Simulation summary

the gas-phase reaction Sb(vinyl)3 → Sb(vinyl)2 + vinyl
functional: a collision-limit estimate on r2SCAN-D4//PBE0-D3(BJ)
remark: not checked against measurements
upper limit of log10 k∞ (k∞ in s⁻¹) at 200 °C: -7.3
upper limit of log10 k∞ (k∞ in s⁻¹) at 300 °C: -2.7
upper limit of log10 k∞ (k∞ in s⁻¹) at 400 °C: 0.4